{"compound": "germanium dioxide(001)", "space_group": "I41/amd", "system": "9.1 Å thick film", "method": "RPBE", "remark": "doubtful: it includes the strain energy of another functional's geometry", "surface energy per unit area [J/m²]": 1.40}
{"compound": "GaAlP2(11-20)", "space_group": "P3m1", "system": "7.8 Å thick film", "method": "DFT (PBE)", "surface energy per unit area [J/m²]": 0.72}
{"compound": "molybdenum phosphide(11-20)", "space_group": "P-6m2", "system": "9.6 Å thick film", "method": "PW91", "remark": "doubtful: it includes the strain energy of another functional's geometry", "surface energy per unit area [J/m²]": 2.38}
{"compound": "TiAl2(001)", "space_group": "I41/amd", "system": "12.2 Å thick film", "method": "vdW-DF-cx", "remark": "doubtful: it includes the strain energy of another functional's geometry", "surface energy per unit area [J/m²]": 1.96}
{"compound": "ZnTi4As4Se(001)", "space_group": "I4/mmm", "system": "10.1 Å thick film", "method": "DFT (PBEsol)", "surface energy per unit area [J/m²]": 0.60}
{"compound": "Pd2Ga(001)", "space_group": "Pnma", "system": "7.8 Å thick film", "method": "DFT (PBEsol)", "surface energy per unit area [J/m²]": 1.69}
{"compound": "Ta2Si", "space_group": "I4/mcm", "system": "(101) surface, 7.8 Å film", "method": "PET-OMAD-S (machine-learned potential)", "surface energy per unit area [J/m²]": 2.74}
{"compound": "Ga2AlP3(100)", "space_group": "Imm2", "system": "3.9 Å thick film", "method": "DFT (PBE)", "remark": "doubtful: it includes the strain energy of another functional's geometry", "surface energy per unit area [J/m²]": 0.67}
{"compound": "rock-salt cadmium selenide(110)", "system": "12.0 Å thick film", "method": "RPBE", "remark": "doubtful: it includes the strain energy of another functional's geometry", "surface energy per unit area [J/m²]": 0.36}
{"compound": "periclase (magnesium oxide)", "system": "(001) face, 10.4 Å thick film", "expt.": "surface energy 1.2 J/m² ((001) face, extrapolated to 0 K)", "method": "r2SCAN meta-GGA", "surface energy per unit area [J/m²]": 1.10}
{"compound": "NiAg(11-20)", "space_group": "P-6m2", "system": "6.8 Å thick film", "method": "EAM (force field)", "surface energy per unit area [J/m²]": 1.20}
{"compound": "PtGa(001)", "space_group": "P213", "system": "5.0 Å thick film", "method": "r2SCAN meta-GGA", "surface energy per unit area [J/m²]": 1.12}